DFT results

Calculations on Mg$_{2}$Al$_{2}$Se$_{5}$ (P-3m1) (P = 2 GPa) with rev-vdW-DF2 yield a harmonic average of the effective mass of holes over crystal directions of 0.593 m_0.
With r2SCAN meta-GGA, we obtain for La2Mn2CSi2 (C2/m) a V/N of 18.2 Å³ per atom.
Calculations on platinum diselenide (P6$_{3}$/mmc) with rev-vdW-DF2 yield a density of states N(E) averaged over approximately E$_{F}$ ± 0.2 eV of 0.561 states/eV per atom and an energy relative to the P21/c phase of 253.9 meV/atom.
Calculations on Mg$_{2}$HgZn$_{2}$Te$_{5}$ (I-4m2) with PET-MAD-S 1.6 (machine-learned potential) (remark: without LO-TO splitting) yield a highest optical phonon frequency at Γ of 303 cm^-1.